Simulation summary

According to r2SCAN+rVV10, Cd3SeTe2 (Imm2) (-1.5% equibiaxial strain in (010)) has an orientationally averaged effective hole mass (harmonic average) of 0.212 m0, an E_strain of 3.441 meV/atom and a mean in-plane stress (negative in compression) of -1.019 GPa.
According to BLYP, Sc2In2GaN5 (R3m) (+0.75% equibiaxial strain in (0001)) has an orientationally averaged effective hole mass (harmonic average) of 0.668 m0, an E_strain of 1.607 meV/atom and a mean in-plane stress (negative in compression) of 2.757 GPa.
According to GGA-PBEsol, KAuS (Cmcm) (-0.8% strain applied along the [001] axis) has an orientationally averaged effective hole mass (harmonic average) of 0.829 m0.
At the LDA level, Ge2Si (Imm2) shows an orientationally averaged effective hole mass (harmonic average) of 0.133 m0.
At the GGA-PBEsol level, Na2TaNbO6 (P4/mmm) ([001], [100] shear strain component = +1.12%) (remark: doubtful) shows an orientationally averaged effective hole mass (harmonic average) of 1.637 m0.
According to GGA-PBE, PbAl2TiO6 (I-42m) (at 5 gigapascals) (remark: doubtful) has an orientationally averaged effective hole mass (harmonic average) of 0.814 m0.
According to r²SCAN, Sn3Si3N8 (Pm) (+2.4% equibiaxial strain in (010)) (remark: doubtful) has an orientationally averaged effective hole mass (harmonic average) of 1.850 m0.
According to optB88-vdW, zinc blende SnC has an orientationally averaged effective hole mass (harmonic average) of 0.206 m0, a G_VRH of 88.28 GPa, a VRH-averaged elastic modulus E of 209.9 GPa, a C11 of 190.7 GPa, a C12 of 73.26 GPa and a C44 of 116.0 GPa.
At the PW91 level, ScInO3 (R3c) (in the unit cell of ScBiO3) (remark: doubtful) shows an orientationally averaged effective hole mass (harmonic average) of 0.873 m0.
At the WC level, GeC2O6 (C222) shows an orientationally averaged effective hole mass (harmonic average) of 1.957 m0.
According to GGA-PBEsol, Ba4GaTaO8 (C2/m) (+1.2% uniaxial strain along [100]) (remark: doubtful) has an orientationally averaged effective hole mass (harmonic average) of 3.218 m0.
At the GGA-PBEsol level, ZrSnSSe3 (P3m1) (-2.4% equibiaxial strain in (0001)) shows an orientationally averaged effective hole mass (harmonic average) of 0.453 m0.
According to r²SCAN, TiSiC2 (P63mc) (remark: doubtful) has an orientationally averaged effective hole mass (harmonic average) of 1.578 m0.
According to GGA-PBEsol, GaAl3O6 (R-3) (-1% uniaxial strain along [11-20]) (remark: doubtful) has an orientationally averaged effective hole mass (harmonic average) of 1.897 m0.
At the GGA-PBEsol level, TaNbN2 (Imm2) shows an orientationally averaged effective hole mass (harmonic average) of 0.154 m0, a G_VRH of 259.8 GPa, a VRH-averaged elastic modulus E of 625.1 GPa, a Poisson's ratio (Hill) of 0.203 and a longitudinal sound velocity v_l (polycrystalline) of 7.698 km s⁻¹.
According to AM05, GaScAl2O6 (R3) (-2.25% equibiaxial strain in (0001)) (remark: doubtful) has an orientationally averaged effective hole mass (harmonic average) of 1.624 m0.
According to GLLB-SC, GaAlN2 (P3m1) (+1.6% equibiaxial strain in (0001)) has an orientationally averaged effective hole mass (harmonic average) of 0.595 m0.
At the rVV10 level, SnPBr (P3m1) shows an orientationally averaged effective hole mass (harmonic average) of 0.505 m0.
At the r²SCAN level, NaLaSn2O6 (Fm-3m) (at 10 gigapascals) (remark: doubtful) shows an orientationally averaged effective hole mass (harmonic average) of 1.158 m0.
At the LDA level, MgZnCl4 (C2/m) (remark: doubtful) shows an orientationally averaged effective hole mass (harmonic average) of 1.293 m0.
According to rev-vdW-DF2, BP (P-6m2) (-2% biaxial strain in the (0001) plane) (remark: doubtful: the k-points may have missed a band edge, or a crossing of bands) has an orientationally averaged effective hole mass (harmonic average) of 0.203 m0.
According to r2SCAN+rVV10, LaLuTa2O8 (C2) has an orientationally averaged effective hole mass (harmonic average) of 2.040 m0.
At the GGA-PBEsol level, a two-dimensional (2D) nanosheet of ZrSSe (isotropic in-plane strain of +1.5%) shows an orientationally averaged effective hole mass (harmonic average) of 0.199 m0, an E_strain of 4.117 meV/atom and an average in-plane stress σ_2D (+ tensile, − compressive) of 1.244 N/m.
According to GGA-PBE, KSbSe2 (P2/c) (+3% strain applied along the [001] axis) has an orientationally averaged effective hole mass (harmonic average) of 1.476 m0, an E_strain of 2.705 meV/atom and a uniaxial tensile stress (negative in compression) of 0.868 GPa.